Calculated properties

Formula, Space group, System, Theory, Remark, Result, experiment
Sn6AgNi, No. 148, -, DFT-PBEsol, -, lowest zone-center optical phonon frequency (negative if imaginary) 32.60 1/cm, -
Ta4V6GeSi, P-3m1, -, PET-OMAD-S (machine-learned potential), -, lowest zone-center optical phonon frequency (negative if imaginary) 89.49 1/cm, -
SnAuNi2, No. 123, -, MACE-MPA-0 (machine-learned potential), -, lowest zone-center optical phonon frequency (negative if imaginary) 76.21 1/cm, -
Al3Co2Ti3, No. 189, -, PET-OMat-S (machine-learned potential), -, lowest zone-center optical phonon frequency (negative if imaginary) 153.6 1/cm, -
In2MgSe2Te2, No. 5, -, DFT-PBEsol, -, lowest zone-center optical phonon frequency (negative if imaginary) 50.57 1/cm, -
Sn3La4, No. 148, -, PET-OMAD-S (machine-learned potential), doubtful: it relaxed to a cell whose proportions differ from the given one's by over 8%, lowest zone-center optical phonon frequency (negative if imaginary) 39.24 1/cm, -
Zn2GeO4, No. 148, -1% uniaxial strain along [0001], DFT-r2SCAN, -, lowest zone-center optical phonon frequency (negative if imaginary) 65.05 1/cm, -
NiIrMnTa, No. 47, -, DFT-PBEsol, -, lowest zone-center optical phonon frequency (negative if imaginary) 136.0 1/cm, -
Mg2Y3Sn, P-3m1, -, DFT-PBEsol, -, lowest zone-center optical phonon frequency (negative if imaginary) 76.65 1/cm, -
C12H12CrO6, No. 146, at 0.5 GPa, rVV10, -, lowest zone-center optical phonon frequency (negative if imaginary) 81.18 1/cm, -
Ga2In2GeO8, No. 12, -, MACE-MPA-0 (machine-learned potential), -, lowest zone-center optical phonon frequency (negative if imaginary) 91.47 1/cm, -
InB6As3Sb4, No. 160, -, MACE-MPA-0 (machine-learned potential), -, lowest zone-center optical phonon frequency (negative if imaginary) 21.56 1/cm, -
Au3Mo, No. 166, -, DFT-PBEsol, -, lowest zone-center optical phonon frequency (negative if imaginary) 41.77 1/cm, -
Ga2Cu2La, No. 129, -, DFT-r2SCAN, -, lowest zone-center optical phonon frequency (negative if imaginary) 43.41 1/cm, -
PtTaGe, No. 11, -, DFT-PBEsol, -, lowest zone-center optical phonon frequency (negative if imaginary) 66.05 1/cm, -
Hg6SSe2Te3, No. 25, -, PET-OMAD-S (machine-learned potential), -, lowest zone-center optical phonon frequency (negative if imaginary) 10.54 1/cm, -
Al3Pd2Y, No. 191, -, DFT-HSE06, -, lowest zone-center optical phonon frequency (negative if imaginary) 126.1 1/cm, -
Al3GaZn2O8, No. 8, -, MACE-MPA-0 (machine-learned potential), -, lowest zone-center optical phonon frequency (negative if imaginary) 106.1 1/cm, -
ScCsSSe, No. 160, -, SevenNet-l3i5 (machine-learned potential), -, lowest zone-center optical phonon frequency (negative if imaginary) 57.08 1/cm, -
PtAg2I3Br, No. 38, on the lattice of K2PtI3Br, PET-OMat-S (machine-learned potential), -, lowest zone-center optical phonon frequency (negative if imaginary) -44.95 1/cm, -
vacancy-ordered double perovskite Cs2TeCl6, -, -, DFT-PBEsol, -, lowest zone-center optical phonon frequency (negative if imaginary) 43.97 1/cm; one-third of the trace of the high-frequency dielectric tensor 3.396; zero-frequency electronic refractive index (directional average) 1.843; optical anisotropy Δn (n_e − n_o) 0.000, -
Co2NbSb, No. 225, -, DFT-PBEsol, -, lowest zone-center optical phonon frequency (negative if imaginary) -111.3 1/cm; R(589 nm) 54.52 %; refractive index at 589 nm 4.325; extinction coefficient at 589 nm 3.112; refractive index at 193 nm 1.683; extinction coefficient at 193 nm 2.379, -
H-type La2Si2O7, -, -0.8% uniaxial strain along [010], DFT-PBEsol, -, lowest zone-center optical phonon frequency (negative if imaginary) 49.07 1/cm; one-third of the trace of the high-frequency dielectric tensor 3.772; zero-frequency electronic refractive index (directional average) 1.942, "unstrained La2Si2O7 (phase not stated): refractive index 1.762 (at 589 nm, greatest principal value)"
Bi5Co5V4, No. 82, -, PET-OMat-S (machine-learned potential), -, lowest zone-center optical phonon frequency (negative if imaginary) 64.05 1/cm, -